Compound	Space group	Case	Method	Remark	Result
Ga2Ti6As(10-10) surface	P-62m, No. 189	18.1 Å thin film	DFT-r2SCAN	-	work function φ 4.1 eV
Zn2HgS3	P3m1, No. 156	-	DFT-PBEsol	-	Debye temperature ΘD from the average sound velocity 259.5 K
tetragonal yttrium disilicide	-	Au substitutional on Si, substituted fraction x = 1/20	DFT-HSE06	-	electronic DOS in a window of about ±0.4 eV centered on the Fermi energy 0.335 states/eV per atom
pyrochlore Ir2In2O7	-	-	DFT-PBEsol	-	electronic DOS in a window of about ±0.4 eV centered on the Fermi energy 0.619 states/eV per atom; Voigt–Reuss–Hill shear modulus 92.04 GPa; E_Hill 240.0 GPa; elastic stiffness coefficient c11 333.4 GPa; elastic stiffness coefficient c12 139.3 GPa; elastic stiffness coefficient c44 88.86 GPa
In3GaSe2S2	Cm	neutral In vacancy (next to 1 In, 2 S and 1 Se), 24-atom cell, from the pure elements	r2SCAN+D3(BJ)	-	formation energy 3.8 eV
CuPd2Mg	P4/mmm, No. 123	Co substitutional on Pd, substituted fraction x = 1/16	DFT-PBEsol	doubtful: it relaxed to a cell whose proportions differ from the given one's by over 8%	electronic DOS in a window of about ±0.4 eV centered on the Fermi energy 0.374 states/eV per atom; degree of spin polarisation around EF -26.93 %; total spin magnetic moment of the cell 0.736 μ_B; highest spin magnetic moment among all atomic sites 1.028 μ_B
In7Al	Fm-3m	Mg substituting for In (next to 12 In), 1 in 28	HSE12s	doubtful	electronic DOS in a window of about ±0.4 eV centered on the Fermi energy 0.508 states/eV per atom
AgIBr2(100) surface	C2/m, No. 12	7.4 Å thin film	sX-LDA	-	calculated lowest direct band-gap energy E_dir 1.462 eV